Simulation summary

Compound	Space group	Theory	Theoretical E$_{g}$ [eV]
LaPtSb	F-43m	r2SCAN	0.32